crystal, system, theory, remark, result
hydroxylated α-cristobalite SiO₂(101) with 4.9 single silanols per nm², "reaction O-SiMe3* + Ta(NMe2)5 → O-Ta(NMe2)4* + SiMe3(NMe2) (inhibitor's displacement; following O-H* + SiMe3(NMe2) → O-SiMe3* + HNMe2; the grafted Si is bonded to one O of the surface), 1.63 nm² supercell", HSE06-D3(BJ)//r2SCAN+rVV10, not checked against measurements, "precursor-state adsorption energy before reaction (negative = bound) -1.06 eV; energy of reaction between isolated reactants and isolated products -0.36 eV; energy of the separated products relative to the separated reactants, at the best site found -0.46 eV; pre-desorption reaction energy, from separated reactants to adsorbed products -0.79 eV; desorption energy of the gaseous product 0.43 eV"
Ge(111) whose top-layer Ge atoms each carry one H, "etch step (*Ge)SiCl3 + Cl(g) → *Ge• + SiCl4(g) (Cl• breaking the last Si-Ge back bond, from the Si side), 1.25 nm² supercell", HSE06-D3(BJ)//r2SCAN+rVV10, "not checked against measurements; its electronic state is in doubt; the gas has taken charge in one state, which semilocal DFT tends to put too low; without the halogen atom's spin-orbit coupling", adsorption energy of the unreacted molecule (negative = exothermic) -0.24 eV